Crystal; Space group; measured; Theory; Energy of formation [eV per atom]
MgCd4O5; I-4; -; HSE; -1.34
GaBi; #164; -; r2SCAN+rVV10; 0.16
Bi₈Se; #164; -; r2SCAN+rVV10; 0.01
Mg₅Rh₂Pd; #71; -; r²SCAN; -0.48
LiDyO2; R-3m; -; r2SCAN+rVV10; -3.14
BiTiRuO₆; #149; -; r²SCAN; -1.92
TlCl; #141; TlCl (Pm-3m): formation enthalpy -204.1 kJ/mol (298 K); r2SCAN+rVV10; -1.19
CoNi₇Pt₁₃Cu₄Au₃; #99; -; r²SCAN; -0.12
La₄Gd₂O₉; #12; -; HSE; -3.51
LaAlN₂; #122; -; r2SCAN+D4; -1.49
Cu₅V₁₂O₃₀; #2; -; r2SCAN+U; -2.09
K₂NaGaAs₂; #72; -; HSE06+D3; -0.63
FeGe; #194; -; r²SCAN; -0.01
YPt3Be2; P6/mmm; -; GGA-PBEsol; -0.99
MnP-type FeAs; -; formation enthalpy -43.51 kJ/mol (westerveldite, 298.15 K); r²SCAN; -0.10
LiCo₃₄BO₃₆; #6; -; r2SCAN+U; -1.29